Calculated properties

Crystal, Space group, Theory, Result
C13H18N6O, "P-1, triclinic", hybrid DFT (HSE06), theoretical band gap 3.90 eV
Ba3SnTa2O9, "P-3m1, trigonal", DFT (r2SCAN), "electrons per atom (filled shells, Ta 5d) 2.4; band centre from the valence band top (filled shells, Ta 5d) -5.53 eV; electrons per atom (filled shells, O 2p) 5.0; band centre from the valence band top (filled shells, O 2p) -4.18 eV"
W4Cr3, "I4/mmm, tetragonal", DFT (r2SCAN), "electrons per atom (filled shells, W 5d) 4.9; band centre from the Fermi level (filled shells, W 5d) -3.00 eV; electrons per atom (filled shells, Cr 3d) 5.1; band centre from the Fermi level (filled shells, Cr 3d) -2.34 eV"
Li2CeSe2S, "Cmmm, orthorhombic", hybrid DFT (HSE06), theoretical band gap 1.53 eV
ScPdPtSn, "F-43m, cubic", DFT (r2SCAN), mean Bader basin volume (Sc) 10.2 Å³; mean Bader basin volume (Pd) 19.0 Å³; mean Bader basin volume (Pt) 23.1 Å³; mean Bader basin volume (Sn) 17.9 Å³
Co2RhTe6, "C2/m, monoclinic", DFT (r2SCAN), absorption of a small sphere in water (400 to 700 nm) 11 μm²/μm³; absorption of a small sphere in water (700 to 1350 nm) 3.3 μm²/μm³
CoCr2Se4, "C2/m, monoclinic", DFT (r2SCAN), shear modulus 41.6 GPa; Young's modulus 103 GPa; Poisson ratio 0.24; density 5.98 g/cm³; hydrostatic bulk modulus 66.8 GPa; universal anisotropy index 0.56
La2Ag4Zn5, "Fmmm, orthorhombic", DFT (r2SCAN), resistivity times mean free path along worst axis 24.4 ×10⁻¹⁶ Ω m²